Simulation summary

crystal  symmetry  system  functional  remark  result  observed
beta-zirconium nitride iodide  -  -  r2SCAN+rVV10  -  electron effective mass 0.84 mₑ  -
Cs4PbF6  R-3c  -  DFT-PBEsol  -  mass density 5.28 g/cm^3  -
YCr2Si2C  P4/mmm  -  r2SCAN, from the optical spectrum  -  free-carrier plasma energy 2.58 eV  -
perovskite-type cadmium metagermanate  -  -  r2SCAN, with polar phonons by Feynman's polaron  -  phonon-renormalised electron mass (Fröhlich polaron) 0.276 mₑ; Fröhlich polaron mass for holes 3.602 mₑ  -
aluminum phosphate  C2221  -  r2SCAN+rVV10  -  mass density 2.46 g/cm^3; energy above the lowest-energy combination of other phases 16 meV per atom; cohesion energy 5.99 eV/atom  density = 2.28 g/cm³ (orthorhombic (pseudotetragonal), calculated from X-ray cell)
BaHgS2  R-3m  -  r2SCAN+rVV10  -  calculated Kane parameter Ep for the transition across the lowest direct bandgap 1.42 eV  -
Li4TcRhSi2  R3m  -  DFT-r2SCAN  -  average volume per atom 13.3 Å³/atom  -
Ho3TaO7  C2221  -  DFT-r2SCAN  -  total (electronic + ionic) dielectric constant 21.7  -
Li3PO2S2  P21/c  gap: G0W0  the Bethe-Salpeter equation (on r2SCAN's bands, from G0W0's gap)  -  calculated excitation energy of the lowest bright exciton (using the G0W0 quasiparticle gap) 5.23 eV  -
Re4RuAl2  I4/mmm  -  DFT-r2SCAN  -  heat of formation -0.28 eV/atom  -
Mn3GaH  P4mm  -  DFT-r2SCAN  -  largest atom-resolved magnetic moment 2.79 μB; μ0M 0.00 T; spin polarization ratio at the Fermi energy (absolute value) 0.0 %; energy advantage of parallel spin alignment over the best alternative arrangement -40 meV per magnetic atom  -
ScZr  Pmmn  -  PBEsol, Reuss's bound at 300 K  -  BR (300 K, PBEsol) 76 GPa  -
ZrSnO3  R-3  -  r2SCAN+rVV10  -  heat of formation -2.70 eV/atom  -
CaZn2As2  P-3m1  -  G0W0 with spin-orbit coupling  -  calculated band-gap energy 1.34 eV  -
YScAl  Pnma  -  DFT-r2SCAN  the magnetic order is undecided  largest atom-resolved magnetic moment 0.15 μB; μ0M 0.00 T; spin polarization ratio at the Fermi energy (absolute value) 0.0 %; energy advantage of parallel spin alignment over the best alternative arrangement -2 meV per magnetic atom  -
WS4  C2  -  DFT-HSE06  -  calculated band-gap energy 1.88 eV  -
LiMgCd  I4mm  -  DFT-r2SCAN  -  net magnetic moment μ 0.00 Bohr magnetons per atom  -
Ba2PdTiO6  Fm-3m  -  DFT-r2SCAN  -  net magnetic moment μ 0.00 Bohr magnetons per atom  -
ScSbCl6  R3  -  r2SCAN+rVV10  -  average volume per atom 27.4 Å³/atom  -
Sr3Tl13  Im-3m  -  DFT-PBEsol  -  average volume per atom 28.9 Å³/atom  -
GeCl3  R-3  -  the Bethe-Salpeter equation (on r2SCAN's bands)  -  BSE binding energy of the lowest singlet exciton 1.597 eV; energy offset ΔE of the lowest optically bright exciton from the lowest singlet state 0.000 meV; total oscillator strength of the lowest bright exciton 1.63 per nm³; singlet–triplet exchange splitting of the lowest exciton 900.7 meV  -
Li2BeH4  Fd-3m  -  DFT-r2SCAN  -  mass density 0.87 g/cm^3  -
LiPdPtBe  F-43m  -  DFT-r2SCAN  -  room-temperature resistivity 3.9 uOhm cm  -
Nb2IrPt2Sn3  Imm2  -  DFT-r2SCAN  -  calculated band-gap energy 0.00 eV  -